Relaxed structures from a DFT study of SiMe3Cl adsorbed on bare anatase TiO2(001)

They can include metastable forms and reference structures, such as a clean host or a free molecule. Learned potentials proposed many of the starting structures, and made any amorphous part.

A slab (C3ClH9O72SiTi36), relaxed in r2SCAN+rVV10 with the first 54 atoms held:
122
Lattice="11.3252 0 0 0 11.3252 0 0 0 29" pbc="T T F"
O 3.769 2.027 5
O 7.544 2.027 5
O 11.319 2.027 5
O 3.769 5.802 5
O 7.544 5.802 5
O 11.319 5.802 5
O 3.769 9.577 5
O 7.544 9.577 5
O 11.319 9.577 5
Ti 3.769 3.681 5.552
Ti 7.544 3.681 5.552
Ti 11.319 3.681 5.552
Ti 3.769 7.456 5.552
Ti 7.544 7.456 5.552
Ti 11.319 7.456 5.552
Ti 3.769 11.231 5.552
Ti 7.544 11.231 5.552
Ti 11.319 11.231 5.552
O 1.882 0.134 5.915
O 5.657 0.134 5.915
O 9.432 0.134 5.915
O 1.882 3.909 5.915
O 5.657 3.909 5.915
O 9.432 3.909 5.915
O 1.882 7.684 5.915
O 5.657 7.684 5.915
O 9.432 7.684 5.915
O 3.769 3.637 7.476
O 7.544 3.637 7.476
O 11.319 3.637 7.476
O 3.769 7.412 7.476
O 7.544 7.412 7.476
O 11.319 7.412 7.476
O 3.769 11.187 7.476
O 7.544 11.187 7.476
O 11.319 11.187 7.476
Ti 1.881 3.761 7.87
Ti 5.657 3.761 7.87
Ti 9.432 3.761 7.87
Ti 1.881 7.536 7.87
Ti 5.657 7.536 7.87
Ti 9.432 7.536 7.87
Ti 1.881 11.311 7.87
Ti 5.657 11.311 7.87
Ti 9.432 11.311 7.87
O 1.881 1.839 8.29
O 5.657 1.839 8.29
O 9.432 1.839 8.29
O 1.881 5.614 8.29
O 5.657 5.614 8.29
O 9.432 5.614 8.29
O 1.881 9.389 8.29
O 5.657 9.389 8.29
O 9.432 9.389 8.29
O 1.913 3.728 9.849
O 9.404 3.728 9.849
O 5.659 3.727 9.858
O 1.868 7.502 9.861
O 5.659 7.505 9.857
O 9.45 7.502 9.861
O 1.875 11.275 9.861
O 5.66 11.271 9.857
O 9.442 11.275 9.861
Ti 1.882 1.875 10.273
Ti 5.659 1.874 10.273
Ti 9.434 1.876 10.274
Ti 1.891 5.646 10.268
Ti 9.426 5.646 10.268
Ti 5.659 5.651 10.271
Ti 1.862 9.427 10.285
Ti 5.66 9.425 10.282
Ti 9.457 9.428 10.286
O 11.321 1.794 10.645
O 11.321 5.476 10.65
O 3.778 1.73 10.663
O 7.539 1.731 10.664
O 3.775 5.528 10.664
O 7.542 5.529 10.665
O 3.763 9.303 10.68
O 7.556 9.301 10.682
O 11.321 9.324 10.696
O 5.658 2.023 12.233
O 1.898 2.058 12.214
O 9.418 2.059 12.214
O 1.887 5.77 12.221
O 5.658 5.806 12.23
O 9.43 5.768 12.223
O 5.66 9.563 12.239
O 1.868 9.548 12.259
O 9.452 9.55 12.263
Ti 3.77 1.787 12.582
Ti 7.546 1.788 12.583
Ti 11.321 1.863 12.582
Ti 11.322 5.539 12.559
Ti 3.776 5.566 12.591
Ti 7.541 5.566 12.592
Ti 3.767 9.345 12.594
Ti 7.553 9.342 12.595
Ti 11.323 9.288 12.666
O 11.318 7.58 13.037
O 3.762 0.132 13.14
O 7.555 0.133 13.14
O 11.319 0.235 13.115
O 3.783 3.92 13.156
O 7.532 3.921 13.157
O 11.322 3.909 13.203
O 3.765 7.689 13.159
O 7.555 7.686 13.161
H 1.87 7.044 14.627
H 9.527 7.041 14.7
Cl 0.101 9.591 15.326
H 1.392 5.65 15.618
C 1.578 6.729 15.629
C 9.77 6.867 15.75
H 9.804 5.788 15.929
Si 0.067 7.644 16.208
H 2.421 6.916 16.298
H 8.959 7.284 16.351
C 0.158 8.002 18.03
H 1.075 8.537 18.284
H 10.633 8.599 18.366
H 0.151 7.063 18.59

A slab (C3ClH9O72SiTi36), relaxed in r2SCAN+rVV10 with the first 54 atoms held:
122
Lattice="11.3252 0 0 0 11.3252 0 0 0 29" pbc="T T F"
O 3.769 2.027 5
O 7.544 2.027 5
O 11.319 2.027 5
O 3.769 5.802 5
O 7.544 5.802 5
O 11.319 5.802 5
O 3.769 9.577 5
O 7.544 9.577 5
O 11.319 9.577 5
Ti 3.769 3.681 5.552
Ti 7.544 3.681 5.552
Ti 11.319 3.681 5.552
Ti 3.769 7.456 5.552
Ti 7.544 7.456 5.552
Ti 11.319 7.456 5.552
Ti 3.769 11.231 5.552
Ti 7.544 11.231 5.552
Ti 11.319 11.231 5.552
O 1.882 0.134 5.915
O 5.657 0.134 5.915
O 9.432 0.134 5.915
O 1.882 3.909 5.915
O 5.657 3.909 5.915
O 9.432 3.909 5.915
O 1.882 7.684 5.915
O 5.657 7.684 5.915
O 9.432 7.684 5.915
O 3.769 3.637 7.476
O 7.544 3.637 7.476
O 11.319 3.637 7.476
O 3.769 7.412 7.476
O 7.544 7.412 7.476
O 11.319 7.412 7.476
O 3.769 11.187 7.476
O 7.544 11.187 7.476
O 11.319 11.187 7.476
Ti 1.881 3.761 7.87
Ti 5.657 3.761 7.87
Ti 9.432 3.761 7.87
Ti 1.881 7.536 7.87
Ti 5.657 7.536 7.87
Ti 9.432 7.536 7.87
Ti 1.881 11.311 7.87
Ti 5.657 11.311 7.87
Ti 9.432 11.311 7.87
O 1.881 1.839 8.29
O 5.657 1.839 8.29
O 9.432 1.839 8.29
O 1.881 5.614 8.29
O 5.657 5.614 8.29
O 9.432 5.614 8.29
O 1.881 9.389 8.29
O 5.657 9.389 8.29
O 9.432 9.389 8.29
O 1.911 7.503 9.849
O 9.402 7.503 9.849
O 1.873 3.725 9.861
O 5.656 3.721 9.857
O 9.44 3.725 9.861
O 5.657 7.502 9.858
O 1.865 11.277 9.861
O 5.656 11.28 9.857
O 9.447 11.277 9.86
Ti 1.858 1.878 10.286
Ti 5.656 1.875 10.282
Ti 9.454 1.877 10.285
Ti 5.656 5.649 10.273
Ti 1.881 5.651 10.274
Ti 9.433 5.651 10.274
Ti 1.889 9.421 10.269
Ti 5.657 9.426 10.271
Ti 9.424 9.421 10.268
O 11.319 5.569 10.645
O 11.319 9.252 10.65
O 3.759 1.752 10.681
O 7.552 1.752 10.681
O 11.319 1.773 10.696
O 3.776 5.506 10.663
O 7.538 5.505 10.663
O 3.773 9.303 10.665
O 7.539 9.304 10.664
O 5.656 2.013 12.239
O 1.897 5.834 12.214
O 5.657 5.797 12.233
O 9.417 5.833 12.214
O 1.885 9.542 12.223
O 9.428 9.545 12.22
O 5.657 9.581 12.23
O 1.863 1.999 12.264
O 9.448 1.997 12.259
Ti 3.763 1.793 12.594
Ti 7.549 1.795 12.594
Ti 3.769 5.563 12.582
Ti 7.545 5.562 12.582
Ti 11.32 5.637 12.583
Ti 3.774 9.341 12.591
Ti 7.54 9.341 12.591
Ti 11.318 9.314 12.559
Ti 11.318 1.737 12.666
O 0 0.029 13.038
O 3.76 3.908 13.14
O 7.554 3.906 13.139
O 11.32 4.01 13.116
O 3.762 0.136 13.158
O 7.553 0.139 13.163
O 3.783 7.695 13.157
O 7.532 7.695 13.156
O 11.318 7.684 13.203
H 1.831 10.82 14.684
H 9.407 10.85 14.676
Cl 11.205 2.03 15.323
H 10.075 9.389 15.429
C 9.808 10.437 15.603
C 1.608 10.678 15.742
H 1.619 9.606 15.965
Si 11.286 0.078 16.192
H 2.408 11.15 16.316
H 9.015 10.454 16.354
C 11.178 0.426 18.016
H 10.242 0.927 18.27
H 0.68 1.051 18.355
H 11.216 10.81 18.572

A slab (C3ClH9O72SiTi36), relaxed in r2SCAN+rVV10 with the first 54 atoms held:
122
Lattice="11.3252 0 0 0 11.3252 0 0 0 29" pbc="T T F"
O 3.769 2.027 5
O 7.544 2.027 5
O 11.319 2.027 5
O 3.769 5.802 5
O 7.544 5.802 5
O 11.319 5.802 5
O 3.769 9.577 5
O 7.544 9.577 5
O 11.319 9.577 5
Ti 3.769 3.681 5.552
Ti 7.544 3.681 5.552
Ti 11.319 3.681 5.552
Ti 3.769 7.456 5.552
Ti 7.544 7.456 5.552
Ti 11.319 7.456 5.552
Ti 3.769 11.231 5.552
Ti 7.544 11.231 5.552
Ti 11.319 11.231 5.552
O 1.882 0.134 5.915
O 5.657 0.134 5.915
O 9.432 0.134 5.915
O 1.882 3.909 5.915
O 5.657 3.909 5.915
O 9.432 3.909 5.915
O 1.882 7.684 5.915
O 5.657 7.684 5.915
O 9.432 7.684 5.915
O 3.769 3.637 7.476
O 7.544 3.637 7.476
O 11.319 3.637 7.476
O 3.769 7.412 7.476
O 7.544 7.412 7.476
O 11.319 7.412 7.476
O 3.769 11.187 7.476
O 7.544 11.187 7.476
O 11.319 11.187 7.476
Ti 1.881 3.761 7.87
Ti 5.657 3.761 7.87
Ti 9.432 3.761 7.87
Ti 1.881 7.536 7.87
Ti 5.657 7.536 7.87
Ti 9.432 7.536 7.87
Ti 1.881 11.311 7.87
Ti 5.657 11.311 7.87
Ti 9.432 11.311 7.87
O 1.881 1.839 8.29
O 5.657 1.839 8.29
O 9.432 1.839 8.29
O 1.881 5.614 8.29
O 5.657 5.614 8.29
O 9.432 5.614 8.29
O 1.881 9.389 8.29
O 5.657 9.389 8.29
O 9.432 9.389 8.29
O 1.911 7.505 9.847
O 9.402 7.505 9.847
O 1.869 3.724 9.863
O 5.657 3.719 9.857
O 9.445 3.724 9.863
O 5.657 7.502 9.857
O 1.866 11.277 9.861
O 5.657 11.28 9.857
O 9.447 11.277 9.861
Ti 1.856 1.876 10.288
Ti 5.657 1.874 10.283
Ti 9.457 1.876 10.288
Ti 5.657 5.649 10.269
Ti 1.883 5.651 10.27
Ti 9.43 5.651 10.269
Ti 1.887 9.42 10.27
Ti 5.657 9.426 10.272
Ti 9.427 9.42 10.27
O 11.319 5.582 10.634
O 3.758 1.749 10.683
O 7.555 1.749 10.683
O 11.319 1.759 10.705
O 3.777 5.508 10.658
O 7.537 5.508 10.658
O 3.773 9.305 10.665
O 7.541 9.305 10.666
O 11.319 9.258 10.658
O 5.657 2.009 12.242
O 1.899 5.841 12.206
O 5.657 5.802 12.228
O 9.415 5.841 12.206
O 1.884 9.535 12.224
O 9.43 9.535 12.224
O 5.657 9.57 12.229
O 1.863 1.997 12.27
O 9.45 1.997 12.269
Ti 3.763 1.778 12.594
Ti 7.55 1.778 12.594
Ti 3.771 5.573 12.578
Ti 7.542 5.573 12.578
Ti 11.319 5.665 12.566
Ti 3.772 9.339 12.591
Ti 7.541 9.338 12.591
Ti 11.319 9.32 12.572
Ti 11.319 1.716 12.679
O 11.319 0.017 13.063
O 3.76 3.916 13.135
O 7.554 3.915 13.136
O 11.32 4.037 13.112
O 3.766 0.122 13.15
O 7.548 0.122 13.15
O 3.782 7.689 13.156
O 7.532 7.688 13.156
O 11.319 7.679 13.209
H 1.979 4.322 14.74
H 9.312 4.31 14.76
Cl 11.311 1.935 15.338
H 9.934 5.827 15.426
H 1.421 5.818 15.504
C 9.745 4.771 15.648
C 1.582 4.747 15.662
Si 11.318 3.917 16.156
H 2.334 4.634 16.446
H 9.009 4.729 16.455
C 11.306 3.564 17.984
H 0.858 2.992 18.289
H 10.414 3.009 18.28
H 11.311 4.508 18.535

A slab (C3ClH9O72SiTi36), relaxed in r2SCAN+rVV10 with the first 54 atoms held:
122
Lattice="11.3252 0 0 0 11.3252 0 0 0 29" pbc="T T F"
O 3.769 2.027 5
O 7.544 2.027 5
O 11.319 2.027 5
O 3.769 5.802 5
O 7.544 5.802 5
O 11.319 5.802 5
O 3.769 9.577 5
O 7.544 9.577 5
O 11.319 9.577 5
Ti 3.769 3.681 5.552
Ti 7.544 3.681 5.552
Ti 11.319 3.681 5.552
Ti 3.769 7.456 5.552
Ti 7.544 7.456 5.552
Ti 11.319 7.456 5.552
Ti 3.769 11.231 5.552
Ti 7.544 11.231 5.552
Ti 11.319 11.231 5.552
O 1.882 0.134 5.915
O 5.657 0.134 5.915
O 9.432 0.134 5.915
O 1.882 3.909 5.915
O 5.657 3.909 5.915
O 9.432 3.909 5.915
O 1.882 7.684 5.915
O 5.657 7.684 5.915
O 9.432 7.684 5.915
O 3.769 3.637 7.476
O 7.544 3.637 7.476
O 11.319 3.637 7.476
O 3.769 7.412 7.476
O 7.544 7.412 7.476
O 11.319 7.412 7.476
O 3.769 11.187 7.476
O 7.544 11.187 7.476
O 11.319 11.187 7.476
Ti 1.881 3.761 7.87
Ti 5.657 3.761 7.87
Ti 9.432 3.761 7.87
Ti 1.881 7.536 7.87
Ti 5.657 7.536 7.87
Ti 9.432 7.536 7.87
Ti 1.881 11.311 7.87
Ti 5.657 11.311 7.87
Ti 9.432 11.311 7.87
O 1.881 1.839 8.29
O 5.657 1.839 8.29
O 9.432 1.839 8.29
O 1.881 5.614 8.29
O 5.657 5.614 8.29
O 9.432 5.614 8.29
O 1.881 9.389 8.29
O 5.657 9.389 8.29
O 9.432 9.389 8.29
O 1.911 7.504 9.847
O 9.403 7.504 9.847
O 1.869 3.724 9.863
O 5.656 3.72 9.857
O 9.444 3.724 9.862
O 5.657 7.502 9.857
O 1.866 11.277 9.861
O 5.656 11.28 9.858
O 9.446 11.277 9.861
Ti 1.856 1.877 10.289
Ti 5.656 1.875 10.284
Ti 9.455 1.876 10.288
Ti 5.657 5.649 10.269
Ti 1.884 5.652 10.27
Ti 9.43 5.651 10.269
Ti 1.887 9.421 10.27
Ti 5.657 9.426 10.272
Ti 9.427 9.42 10.27
O 11.32 5.58 10.634
O 3.757 1.749 10.684
O 7.553 1.749 10.682
O 11.319 1.76 10.704
O 3.777 5.509 10.658
O 7.537 5.508 10.659
O 3.773 9.305 10.666
O 7.541 9.305 10.665
O 11.319 9.259 10.657
O 5.656 2.011 12.242
O 1.899 5.841 12.208
O 5.657 5.802 12.228
O 9.416 5.837 12.206
O 1.884 9.535 12.224
O 9.429 9.536 12.224
O 5.657 9.571 12.229
O 1.862 1.996 12.271
O 9.448 1.998 12.265
Ti 3.762 1.779 12.595
Ti 7.549 1.779 12.595
Ti 3.772 5.574 12.578
Ti 7.543 5.574 12.579
Ti 11.319 5.659 12.565
Ti 3.772 9.339 12.591
Ti 7.542 9.338 12.591
Ti 11.319 9.319 12.571
Ti 11.317 1.718 12.676
O 11.32 0.018 13.061
O 7.548 0.123 13.15
O 3.758 3.917 13.137
O 7.556 3.918 13.142
O 0.002 4.029 13.107
O 3.766 0.123 13.151
O 3.783 7.69 13.157
O 7.533 7.687 13.155
O 11.319 7.679 13.205
H 1.908 4.318 14.751
H 9.311 4.396 14.775
Cl 11.164 1.918 15.338
H 10.108 5.883 15.313
C 9.807 4.876 15.62
C 1.621 4.568 15.773
H 1.616 5.658 15.875
Si 11.274 3.881 16.189
H 2.382 4.171 16.448
H 9.083 4.984 16.431
C 11.14 3.513 18.009
H 0.619 2.858 18.349
H 10.186 3.04 18.25
H 11.203 4.446 18.574

A slab (C3ClH9O72SiTi36), relaxed in r2SCAN+rVV10 with the first 54 atoms held:
122
Lattice="11.3252 0 0 0 11.3252 0 0 0 29" pbc="T T F"
O 3.769 2.027 5
O 7.544 2.027 5
O 11.319 2.027 5
O 3.769 5.802 5
O 7.544 5.802 5
O 11.319 5.802 5
O 3.769 9.577 5
O 7.544 9.577 5
O 11.319 9.577 5
Ti 3.769 3.681 5.552
Ti 7.544 3.681 5.552
Ti 11.319 3.681 5.552
Ti 3.769 7.456 5.552
Ti 7.544 7.456 5.552
Ti 11.319 7.456 5.552
Ti 3.769 11.231 5.552
Ti 7.544 11.231 5.552
Ti 11.319 11.231 5.552
O 1.882 0.134 5.915
O 5.657 0.134 5.915
O 9.432 0.134 5.915
O 1.882 3.909 5.915
O 5.657 3.909 5.915
O 9.432 3.909 5.915
O 1.882 7.684 5.915
O 5.657 7.684 5.915
O 9.432 7.684 5.915
O 3.769 3.637 7.476
O 7.544 3.637 7.476
O 11.319 3.637 7.476
O 3.769 7.412 7.476
O 7.544 7.412 7.476
O 11.319 7.412 7.476
O 3.769 11.187 7.476
O 7.544 11.187 7.476
O 11.319 11.187 7.476
Ti 1.881 3.761 7.87
Ti 5.657 3.761 7.87
Ti 9.432 3.761 7.87
Ti 1.881 7.536 7.87
Ti 5.657 7.536 7.87
Ti 9.432 7.536 7.87
Ti 1.881 11.311 7.87
Ti 5.657 11.311 7.87
Ti 9.432 11.311 7.87
O 1.881 1.839 8.29
O 5.657 1.839 8.29
O 9.432 1.839 8.29
O 1.881 5.614 8.29
O 5.657 5.614 8.29
O 9.432 5.614 8.29
O 1.881 9.389 8.29
O 5.657 9.389 8.29
O 9.432 9.389 8.29
O 1.931 7.505 9.847
O 9.389 7.505 9.845
O 1.889 3.727 9.858
O 5.661 3.717 9.861
O 9.42 3.729 9.858
O 5.647 7.509 9.859
O 1.822 11.28 9.871
O 5.658 11.279 9.865
O 9.489 11.279 9.872
Ti 1.923 5.635 10.237
Ti 9.389 5.636 10.238
Ti 1.826 1.857 10.294
Ti 5.661 1.874 10.302
Ti 9.485 1.859 10.295
Ti 5.655 5.652 10.264
Ti 1.843 9.412 10.278
Ti 5.652 9.428 10.292
Ti 9.47 9.412 10.277
O 7.526 5.531 10.648
O 11.321 5.624 10.577
O 7.561 1.748 10.706
O 3.756 1.75 10.702
O 11.319 1.895 10.686
O 3.784 5.512 10.651
O 11.319 9.232 10.666
O 3.751 9.336 10.688
O 7.557 9.322 10.682
O 1.89 5.771 12.178
O 5.651 5.793 12.225
O 9.426 5.779 12.175
O 5.654 9.515 12.244
O 9.487 9.487 12.248
O 1.837 1.976 12.285
O 5.664 1.986 12.269
O 9.471 1.986 12.28
O 1.823 9.501 12.251
Ti 11.32 5.731 12.449
Ti 7.566 1.741 12.609
Ti 3.755 1.76 12.6
Ti 3.775 5.562 12.586
Ti 7.536 5.585 12.585
Ti 3.749 9.324 12.598
Ti 7.559 9.315 12.587
Ti 11.319 9.091 12.707
Ti 0 2.332 12.787
O 3.752 0.091 13.122
O 7.563 0.057 13.087
O 3.756 3.911 13.137
O 7.556 3.94 13.137
O 3.748 7.659 13.135
O 7.559 7.651 13.144
O 11.316 4.07 13.166
O 11.324 7.416 13.215
O 11.249 1.747 14.46
Cl 11.311 10.104 14.692
H 8.3 2.63 15.063
H 8.517 0.862 15.296
H 10.357 4.586 15.617
C 8.711 1.851 15.719
Si 10.547 2.129 15.922
C 10.88 3.922 16.308
H 0.621 4.153 16.252
H 8.175 1.923 16.669
H 10.94 0.024 17.189
H 1.037 1.065 17.211
C 11.271 1.06 17.26
H 10.54 4.156 17.32
H 10.98 1.446 18.241

A slab (C3ClH9O72SiTi36), relaxed in r2SCAN+rVV10 with the first 54 atoms held:
122
Lattice="11.3252 0 0 0 11.3252 0 0 0 29" pbc="T T F"
O 3.769 2.027 5
O 7.544 2.027 5
O 11.319 2.027 5
O 3.769 5.802 5
O 7.544 5.802 5
O 11.319 5.802 5
O 3.769 9.577 5
O 7.544 9.577 5
O 11.319 9.577 5
Ti 3.769 3.681 5.552
Ti 7.544 3.681 5.552
Ti 11.319 3.681 5.552
Ti 3.769 7.456 5.552
Ti 7.544 7.456 5.552
Ti 11.319 7.456 5.552
Ti 3.769 11.231 5.552
Ti 7.544 11.231 5.552
Ti 11.319 11.231 5.552
O 1.882 0.134 5.915
O 5.657 0.134 5.915
O 9.432 0.134 5.915
O 1.882 3.909 5.915
O 5.657 3.909 5.915
O 9.432 3.909 5.915
O 1.882 7.684 5.915
O 5.657 7.684 5.915
O 9.432 7.684 5.915
O 3.769 3.637 7.476
O 7.544 3.637 7.476
O 11.319 3.637 7.476
O 3.769 7.412 7.476
O 7.544 7.412 7.476
O 11.319 7.412 7.476
O 3.769 11.187 7.476
O 7.544 11.187 7.476
O 11.319 11.187 7.476
Ti 1.881 3.761 7.87
Ti 5.657 3.761 7.87
Ti 9.432 3.761 7.87
Ti 1.881 7.536 7.87
Ti 5.657 7.536 7.87
Ti 9.432 7.536 7.87
Ti 1.881 11.311 7.87
Ti 5.657 11.311 7.87
Ti 9.432 11.311 7.87
O 1.881 1.839 8.29
O 5.657 1.839 8.29
O 9.432 1.839 8.29
O 1.881 5.614 8.29
O 5.657 5.614 8.29
O 9.432 5.614 8.29
O 1.881 9.389 8.29
O 5.657 9.389 8.29
O 9.432 9.389 8.29
O 1.931 7.505 9.847
O 9.389 7.505 9.845
O 1.889 3.727 9.858
O 5.661 3.717 9.861
O 9.421 3.729 9.858
O 5.647 7.509 9.859
O 1.822 11.28 9.87
O 5.658 11.279 9.865
O 9.489 11.279 9.872
Ti 1.923 5.635 10.237
Ti 9.389 5.636 10.238
Ti 1.826 1.857 10.294
Ti 5.661 1.874 10.302
Ti 9.485 1.859 10.295
Ti 5.656 5.652 10.264
Ti 1.844 9.412 10.278
Ti 5.652 9.428 10.292
Ti 9.471 9.411 10.276
O 7.527 5.531 10.648
O 11.321 5.625 10.576
O 7.561 1.748 10.705
O 3.755 1.751 10.702
O 11.319 1.895 10.686
O 3.785 5.512 10.651
O 11.32 9.232 10.666
O 3.752 9.336 10.688
O 7.557 9.322 10.681
O 1.891 5.773 12.178
O 5.651 5.793 12.225
O 9.427 5.779 12.175
O 5.655 9.514 12.244
O 9.487 9.487 12.248
O 1.837 1.975 12.286
O 5.664 1.986 12.269
O 9.47 1.986 12.279
O 1.824 9.501 12.251
Ti 11.32 5.732 12.448
Ti 7.566 1.739 12.609
Ti 3.755 1.76 12.6
Ti 3.775 5.561 12.585
Ti 7.536 5.585 12.586
Ti 3.75 9.324 12.598
Ti 7.559 9.314 12.586
Ti 11.319 9.092 12.707
Ti 0 2.332 12.786
O 3.753 0.09 13.122
O 7.563 0.055 13.084
O 3.756 3.91 13.136
O 7.557 3.941 13.139
O 3.748 7.659 13.135
O 7.559 7.65 13.144
O 11.318 4.071 13.163
O -0.001 7.418 13.215
O 11.244 1.752 14.46
Cl 11.314 10.108 14.691
H 8.275 2.593 15.06
H 8.519 0.828 15.292
H 10.293 4.58 15.591
C 8.699 1.819 15.714
Si 10.53 2.131 15.917
H 0.56 4.187 16.246
C 10.824 3.933 16.292
H 8.163 1.885 16.664
H 10.973 0.039 17.187
H 1.038 1.123 17.223
C 11.272 1.084 17.263
H 10.468 4.168 17.299
H 10.96 1.46 18.241

A slab (C3ClH9O72SiTi36), relaxed in r2SCAN+rVV10 with the first 54 atoms held:
122
Lattice="11.3252 0 0 0 11.3252 0 0 0 29" pbc="T T F"
O 3.769 2.027 5
O 7.544 2.027 5
O 11.319 2.027 5
O 3.769 5.802 5
O 7.544 5.802 5
O 11.319 5.802 5
O 3.769 9.577 5
O 7.544 9.577 5
O 11.319 9.577 5
Ti 3.769 3.681 5.552
Ti 7.544 3.681 5.552
Ti 11.319 3.681 5.552
Ti 3.769 7.456 5.552
Ti 7.544 7.456 5.552
Ti 11.319 7.456 5.552
Ti 3.769 11.231 5.552
Ti 7.544 11.231 5.552
Ti 11.319 11.231 5.552
O 1.882 0.134 5.915
O 5.657 0.134 5.915
O 9.432 0.134 5.915
O 1.882 3.909 5.915
O 5.657 3.909 5.915
O 9.432 3.909 5.915
O 1.882 7.684 5.915
O 5.657 7.684 5.915
O 9.432 7.684 5.915
O 3.769 3.637 7.476
O 7.544 3.637 7.476
O 11.319 3.637 7.476
O 3.769 7.412 7.476
O 7.544 7.412 7.476
O 11.319 7.412 7.476
O 3.769 11.187 7.476
O 7.544 11.187 7.476
O 11.319 11.187 7.476
Ti 1.881 3.761 7.87
Ti 5.657 3.761 7.87
Ti 9.432 3.761 7.87
Ti 1.881 7.536 7.87
Ti 5.657 7.536 7.87
Ti 9.432 7.536 7.87
Ti 1.881 11.311 7.87
Ti 5.657 11.311 7.87
Ti 9.432 11.311 7.87
O 1.881 1.839 8.29
O 5.657 1.839 8.29
O 9.432 1.839 8.29
O 1.881 5.614 8.29
O 5.657 5.614 8.29
O 9.432 5.614 8.29
O 1.881 9.389 8.29
O 5.657 9.389 8.29
O 9.432 9.389 8.29
O 9.418 3.728 9.849
O 1.902 3.728 9.851
O 5.651 3.721 9.857
O 1.925 7.503 9.854
O 5.66 7.511 9.863
O 9.387 7.502 9.855
O 1.818 11.281 9.871
O 5.659 11.276 9.865
O 9.494 11.282 9.873
Ti 1.924 5.637 10.237
Ti 9.392 5.636 10.237
Ti 1.848 1.858 10.279
Ti 5.655 1.873 10.289
Ti 9.466 1.857 10.279
Ti 5.656 5.654 10.262
Ti 1.821 9.414 10.291
Ti 5.66 9.43 10.307
Ti 9.491 9.412 10.293
O 11.32 5.598 10.579
O 11.32 9.243 10.649
O 3.754 1.745 10.684
O 7.557 1.76 10.679
O 11.321 1.917 10.693
O 3.787 5.525 10.653
O 7.526 5.516 10.651
O 3.751 9.332 10.703
O 7.563 9.335 10.707
O 5.653 1.997 12.243
O 1.89 5.711 12.181
O 9.425 5.708 12.182
O 5.656 5.777 12.229
O 1.847 2.002 12.255
O 9.469 2.009 12.252
O 1.814 9.514 12.28
O 5.66 9.518 12.265
O 9.495 9.496 12.273
Ti 11.321 5.672 12.453
Ti 3.757 1.77 12.595
Ti 7.554 1.787 12.589
Ti 7.535 5.548 12.583
Ti 3.778 5.551 12.588
Ti 3.747 9.318 12.599
Ti 7.573 9.31 12.608
Ti 11.32 2.315 12.691
Ti 0.002 9.075 12.804
O 3.749 0.107 13.12
O 7.566 0.125 13.107
O 3.771 3.9 13.142
O 7.541 3.897 13.147
O 3.739 7.646 13.129
O 7.572 7.626 13.114
O 11.322 3.998 13.214
O 11.322 7.343 13.169
O 11.242 9.634 14.489
Cl 11.321 1.262 14.643
H 8.23 8.893 15.206
H 8.566 10.647 15.305
H 10.227 6.859 15.614
C 8.719 9.682 15.792
Si 10.539 9.294 15.957
H 0.497 7.194 16.291
C 10.768 7.482 16.328
H 8.216 9.707 16.763
H 11.106 0.049 17.198
H 1.115 10.221 17.227
H 10.393 7.249 17.328
C 0.028 10.316 17.282
H 11.038 9.969 18.269
